Simulation summary

r2SCAN+rVV10 with HSE06 band edges gives a film of orthorhombic FeSe2(010) on tetragonal Li2CN2(101) a valence band offset Ev(FeSe2) − Ev(Li2CN2) of 1.30 eV and a conduction band offset Ec(FeSe2) − Ec(Li2CN2) of -2.07 eV. r2SCAN+rVV10 with HSE06 band edges predicts that P4/nmm Bi2OS2(001) on Fm-3m CdF2(110) has a valence band offset Ev(Bi2OS2) − Ev(CdF2) of 3.41 eV and a conduction band offset Ec(Bi2OS2) − Ec(CdF2) of -1.15 eV. r2SCAN+rVV10 with dielectric-dependent hybrid r2SCAN band edges predicts that P-4m2 AlInP2(001) [zincblende (100)] on I-42d MgGeP2(001), fit 2 (remark: not checked against measurements) has a valence band offset Ev(AlInP2) − Ev(MgGeP2) of 0.04 eV. r2SCAN+rVV10 with HSE06 band edges gives a film of cubic CuBr(100) on tetragonal ZnSnAs2(100), coincidence cell 3 (remark: not checked against measurements) a valence band offset Ev(CuBr) − Ev(ZnSnAs2) of -0.27 eV and a conduction band offset Ec(CuBr) − Ec(ZnSnAs2) of 1.27 eV.